| Crystal | Space group | System | Method | Remark | Result |
|---|---|---|---|---|---|
| reaction Si2H6* → 2 SiH3* on Ir(111) precovered with 2.5 Me-amd per nm² | - | 1.61 nm² cell, Me-amd: N,N'-dimethylacetamidinate | optB88-vdW//rev-vdW-DF2 | the same calculation in rev-vdW-DF2 missed its lab check on clean surfaces' barriers; it may split as it lands; the path may rise further; only an estimate, as no saddle converged | E_a from the adsorbed reactant 0.64 eV |
| aqueous [WO3(OH)]⁻ + C2H6O2 ⇌ [WO2(C2H4O2)(OH)(H2O)]⁻ | - | ligand, in any protonation state: ethylene glycol | LC-ωPBE-D3(BJ)/SMD//B3LYP-D4 with no outer waters | not checked against measurements, and ωB97M-V/SMD's mean absolute error on binding constants is 9.3 log units | log10(K_eq) at T = 25 °C -1.1 |
| bare Ta(110) | - | ordered monolayer of the sulfonic acid C8H18O3S (R-SO3H → RSO3* + ½ H2, R = octyl), 3.72 molecules per nm², 2 per cell | optB88-vdW on rev-vdW-DF2 geometries | not checked against measurements; noisy by about 0.05 eV | Φ_bare 4.99 eV |
| (001) surface of SnF4 | - | ligand transfer F* + BCl3 → Cl* + BFCl2, which hands Cl to a top Sn atom (originally bonded to 6 F; already with 2 Cl in place of as many F), 1.65 nm² surface cell | RPBE//r²SCAN+rVV10 | not checked against measurements; includes a rearrangement after desorption; the product has a lower form | E_des of the gaseous product -1.37 eV |
| amorphous In-Ga-O with In:Ga = 1:5 | - | Ga atom (bonded to 5 O; 3.63 Å from the defect) at interstitial H (charge +1; as a hydroxyl; nearest metals Ga at 2.4 Å, Ga at 2.6 Å, Ga at 2.7 Å, In at 2.8 Å and In at 2.9 Å) | r2SCAN | not checked against measurements; a learned potential made the glass; without the cell's charged background, about 0.2 eV higher per unit of positive charge; with the core hole its sign may differ | initial-state Ga 1s core-level binding energy shift relative to the Ga average in the defect-free film 0.11 eV; ΔE_B(Ga 1s, initial state) with respect to the same site in the defect-free cell 0.00 eV |
| W | Im-3m | W-site Rh at an edge dislocation with b ∥ ⟨100⟩, ⟨100⟩(011) slip system, dislocation line along ⟨011⟩, one defect every 8.9 Å along the dislocation | PBEsol | - | Rh nearest-neighbour distance at the dislocation core 2.56 Å; Löwdin charge on Rh at the dislocation core 0.21 e; distance r from the core center, most stable site 1.7 Å; ΔV/V (Voronoi) of its most favorable site in the clean core -5.7 % |
| rocksalt PbSe | - | Ba_Pb | DD-RSH-CAM | this method missed its lab check | only stable charge state 0.00 e |
| GaAs | - | (Si_As + Ga_As) complex, charge +1, spin 1, about Cs symmetry, nucleus: As with 4 Ga at 2.42 to 2.47 Å, 4.03 Å from the atom with the most spin, mean of 2 alike | r²SCAN on HSE06 geometries | the ground state is unsure; the sign means little, as η is near 1 | ⁷⁵As nuclear quadrupole coupling constant -26.1 MHz |
| freestanding ZrO2 membrane with (101) faces and 6 cation layers, derived from the tetragonal P42/nmc polymorph | - | indexed on a 3.6 × 3.6 × 5.2 Å cell, with 2 H2O taken up on each face, doped with 2 Y for Zr and 1 O vacancy per 45 Å² cell, dopants in the outermost cation layer | r²SCAN+rVV10 | not checked against measurements; sensitive to the arrangement of H | change in vacuum-level discontinuity on dopant incorporation (surface near the dopants minus remote surface) -1.20 eV |
| AlN | - | (Y_Al + Be_Al) complex, charge 0, spin 1/2, about C1 symmetry, nucleus: N with 1 Be at 1.79 Å and 3 Al at 1.88 to 1.89 Å, 2.61 Å from the atom with the most spin | HSE06 | - | ¹⁴N principal hyperfine coupling constant (smallest in magnitude) 9.20 MHz; principal component of A(¹⁴N) with the second-largest magnitude 9.23 MHz; ¹⁴N HFC tensor principal value of greatest magnitude 33.7 MHz; core polarisation term of the ¹⁴N isotropic HFCC -7.93 MHz |
| amorphous Ga-Zn oxide (Ga:Zn = 1:2) | - | Zn atom (bonded to 4 O; 3.40 Å from the defect) at interstitial H (charge -1; as a hydroxyl; nearest metals Zn at 2.4 Å, Zn at 2.4 Å, Zn at 2.4 Å, Zn at 2.7 Å and Ga at 2.9 Å) | LAK on r²SCAN geometries | such values missed their lab check; a learned potential made the glass; it may ionize in a larger cell; metals trap two of the electrons, and in HSE06 such forms are almost never as stable as charge +1; includes a lasting rearrangement of the glass | C_Q (e²qQ/h) of ⁶⁷Zn 14.5 MHz |
| oxygen vacancy with incorporated hydrogen near the interface between amorphous Al2O3 and the amorphous In3GaZn2O8 beneath it | - | distance from interface 1 into the amorphous Al2O3: 5.2 Å | HSE06 | one site in one model; the defect moves or rebonds away from this site; a lower state of another sort isn't counted; a lower structure may be missing; the passivant doesn't stay bonded at the defect; binding against interstitial H probably comes from the glass's unlike sites, not an attraction; includes a wider rearrangement of the stack; not checked against measurements | binding energy (positive if bound) relative to interstitial H 5.8 Å into the amorphous Al2O3, Fermi level at mid-gap of amorphous In3GaZn2O8 0.57 eV |
| NbAl3 | I4/mmm | D0₂₂, uniaxial tension along [001], other stresses relaxed | r2SCAN | past the first instability in r2SCAN | d_min(Nb–Al) at peak stress (neighbor pairs of the unstrained lattice) 2.67 Å; length of the longest original Nb–Al bond at the stress maximum 3.28 Å; shortest Al–Al bond length at peak stress among bonds present in the unstrained crystal 2.67 Å; length of the longest original Al–Al bond at the stress maximum 3.28 Å |
| (0001)-oriented hexagonal La2O3 with a hydroxylated surface carrying 10.0 OH sites per nm² | - | surface O atom (bonded to H and 3 La; donating an H bond to O; 0.1 Å below the adsorbate-free surface's top heavy atom) beside the adsorbed product of the step O-H* + O-Hf(C5H5)(NMe2)2* → (O)2Hf(C5H5)(NMe2)* + HNMe2 (earlier: HfCp(NMe2)3 binds at O-H and loses NMe2 as HNMe2), 0.83 nm⁻² coverage | PBEsol ΔSCF on r²SCAN+rVV10 geometries | its lab check passed, but had no case like this; one of several forms of this termination; the surface is metastable, as it has a lower form; the substrate's O line converged slowly; the product may have lower forms; a little less sure, as it converged slowly | XPS chemical shift of O 1s from the substrate component 1.66 eV |
| GaAl3P4 | P-43m | interstitial As, an ordered alloy | DD-RSH-CAM | a charge may not be stable; a lower state may be missing; the guest may have taken a host atom's site; a further charge may be stable; this method missed its lab check | maximum stable charge state, q_max 4 e |
| the reaction Zn(C2H5)2* → Zn(C2H5)* + C2H5* on Mo(110) precovered with 2.3 acac per nm² | - | 1.75 nm² cell, acac: acetylacetonate | harmonic transition-state theory on rev-vdW-DF2 | this method missed its lab check on clean surfaces' barriers; it may split as it lands; the layer has a lower arrangement that the search missed; may be too fast, as any rise to the separated fragments isn't counted | log10 of the forward rate coefficient in s⁻¹ at 200 °C 11.1; log10 of the forward rate coefficient in s⁻¹ at 300 °C 11.6; log10 of the forward rate coefficient in s⁻¹ at 400 °C 11.9 |
| InGaZnO4 quenched into the amorphous state at 3 K ps⁻¹ | - | Ga atom (bonded to 4 O; 3.52 Å from the defect) at interstitial H (charge +1; as a hydroxyl; nearest metals Ga at 2.4 Å, Zn at 2.5 Å, In at 2.9 Å, Zn at 3.0 Å and Ga at 3.3 Å) | r2SCAN | such values missed their lab check; a learned potential made the glass; the sign means little, as η is near 1 | ⁷¹Ga C_Q 12.7 MHz; quadrupole asymmetry parameter η 0.92 |
| Ni2Al3 | P-3m1 | Cl_i, another low-lying site, Cl displaces Ni and occupies its site, adjacent to 4 Al (host Ni off the lattice sites), 0.69 Å from the nearest ideal Ni site | r2SCAN | not checked against measurements; the lowest interstitial has a host atom off its site, which may take a high barrier to reach | relative energy above the r2SCAN lowest-energy site, where Cl has 4 Al nearest neighbors and host Ni atoms are relaxed off their lattice sites, no ZPE 0.01 eV |
| bare (0001) surface of α-Al2O3 | - | C atom (bonded to O and Co; C-O 1.17 Å, C-Co 1.74 Å; one of 2 alike) of intact adsorbed dicobalt hexacarbonyl tert-butylacetylene, 0.73 nm⁻² coverage | HSE06 ΔSCF on r²SCAN+rVV10 geometries | not checked against measurements; a bond of the surface opens; less sure, as electrons probably drifted into a level that the hole pulls down | core-level C 1s binding-energy shift (relative to C bonded to O and Co in gaseous CCTBA, a mean over 6 such atoms) -0.01 eV |
| one adsorbed Ti atom on an Pd(100) substrate | - | - | r²SCAN+rVV10 | this method missed its lab check on metal adatoms; the adatom is metastable, as it's lower once it enters or rearranges the surface; the slab's magnetism may be an artefact | adsorption energy relative to the free atom (negative = bound) -6.667 eV |
| orthorhombic Sb2Se3 | Pnma | Sr on Sb's site, on the 4c site with 6 Se neighbours at a mean 2.95 Å | r²SCAN+rVV10 with HSE06 band edges | this method missed its lab check | (+/-) level relative to the valence band maximum 0.29 eV; (+/-) level's depth below the conduction band minimum 1.12 eV |
| IrAl | Pm-3m | Br_i, a further low-energy site, Br surrounded by 2 Al and 4 Ir, offset 1.57 Å from the closest undisplaced Al position | r2SCAN | the real crystal is probably full of vacancies, unlike this ideal one | lowest of the three local vibrational mode energies of Br (host atoms fixed) 21 meV; second-lowest of the three local vibrational mode energies of Br (host atoms fixed) 36 meV; highest of the three localised-mode energies of bromine (frozen host) 42 meV |
| amorphous In-Ga-Zn oxide (In:Ga:Zn = 2:1:1) | - | O atom (bonded to 1 In, 1 Ga and 1 Zn; 2.63 Å from the defect) at an O vacancy (charge +2; the missing O was bonded to 3 In and 1 Zn; nearest metals In at 2.2 Å, In at 2.4 Å, In at 2.4 Å, Zn at 2.9 Å and Ga at 3.5 Å) | r2SCAN | not checked against measurements; a learned potential made the glass; includes a lasting rearrangement of the glass; without the cell's charged background, about 0.2 eV higher per unit of positive charge; with the core hole its sign may differ | initial-state O 1s core-level binding energy shift relative to the O average in the defect-free film -0.04 eV; ΔE_B(O 1s, initial state) with respect to the same site in the defect-free cell 0.31 eV |
| 2H-MoSe2 (space group P63/mmc) with Cl replacing 2.08% of the Se atoms (6.7×10²⁰ cm⁻³) | - | bulk vdW solid, neutral dopant array, undoped-host lattice parameters from r2SCAN+rVV10, site point group 3m, SOC off | r²SCAN on r²SCAN+rVV10 geometries | the same calculation in HSE06 missed its lab check; another form is close in energy, and other methods may prefer it | c-axis optical effective mass of the undoped host at the same electron density in the rigid-band approximation 0.611 m₀; optical effective mass normal to c of the undoped host at the same electron density in the rigid-band approximation 0.715 m₀ |
| amorphous Ga-Zn oxide (Ga:Zn = 1:1) | - | O atom (bonded to 1 Ga and 2 Zn; to 2 Ga and 1 Zn without the defect; 2.36 Å from the defect) at an O vacancy (charge +2; the missing O was bonded to 2 Ga and 1 Zn; nearest metals Ga at 1.6 Å, Ga at 2.0 Å, Zn at 2.0 Å, Zn at 3.0 Å and Zn at 3.4 Å) | HSE06 on r²SCAN geometries | such values missed their lab check; a learned potential made the glass; includes a lasting rearrangement of the glass | electric quadrupole coupling constant C_Q of the O-17 nucleus 5.18 MHz |
| rutile TiO2 | P42/mnm | Ru on Ti's site, charge 0, spin 1, about D2h symmetry, nucleus: O with 3 Ti at 1.91 to 1.99 Å, 5.39 Å from the atom with the most spin, mean of 4 alike | r²SCAN on HSE06 geometries | the sign means little, as η is near 1 | nuclear quadrupole coupling constant of ¹⁷O 1.38 MHz |
| interstitial-type H defect near the interface of a monoclinic ZrO2(001) layer on non-crystalline SiO2 | - | within amorphous SiO2, 0.7 Å off interface 1, attached to 1 O in charge state q = +1, to 1 Si in charge state q = -1 | r2SCAN | one site in one model; its depth differs with its charge; the same calculation in HSE06 missed its lab check | E(+1/-1) − E_v, m-ZrO2 3.49 eV |
| Al2Sc | Fd-3m | freestanding 1.53-nm-thick (111)-oriented thin film, 13 atomic planes, Al termination top and bottom, bulk-truncated d_12(Al–Sc) = 1.64 Å, 300 K, I ∥ [1-21] | r2SCAN | not checked against measurements | ballistic conductance per unit width 7.76 G₀/nm; specific ballistic conductance G_b/A 0.394 ×10¹⁵ S/m²; ballistic conductance per unit area relative to bulk 0.720; conductivity ratio σ/σ_bulk assuming equal, constant relaxation times 0.623 |
| amorphous GeS2 | - | one H2O molecule, at one cell's bottleneck, centred 2.45 Å from the nearest atom of the undisturbed glass, closest contact H to S 2.22 Å | transition-state theory on r²SCAN+rVV10 | not checked against measurements; a learned potential made the glass; uncertain by an order of magnitude or more; a real film may be far more permeable | log₁₀ gas permeability in mol·m/(m²·s·Pa), that cell, dilute limit, 200 °C -15.0; log₁₀ gas permeability in mol·m/(m²·s·Pa), that cell, dilute limit, 400 °C -15.0 |
| monoclinic HfO2 | P21/c | (Zr_Hf + N_O) complex, charge +2, spin 1/2, on the O site with 3 Hf at a mean 2.08 Å, about C1 symmetry, nucleus: O with 1 Zr at 2.07 Å and 2 Hf at 2.08 to 2.15 Å, 2.62 Å from the atom with the most spin | r²SCAN on HSE06 geometries | in a test radical the isotropic part was over 25% off the all-electron value | isotropic hyperfine interaction with the oxygen-17 nucleus -7.35 MHz; uniaxial hyperfine constant b of the oxygen-17 nucleus (A∥ = a + 2b) -5.81 MHz |
| zinc-blende InP | F-43m | Tc on In's site, net spin 2 μB at charge +2 and 1 μB at charge +1 | HISS + one-dimensional multiphonon theory with HSE06 coupling | other routes probably dominate; such values missed their lab check badly, and real capture can be far faster | σ_p (direct multiphonon, 300 K, q = +1) 8.7e-20 cm² |
| single Pd adatom on uncoated TaC(100) | - | - | rev-vdW-DF2 | the same calculation in r2SCAN+rVV10 missed its lab check on metal adatoms | adsorption energy relative to the free atom (negative = bound) -3.450 eV |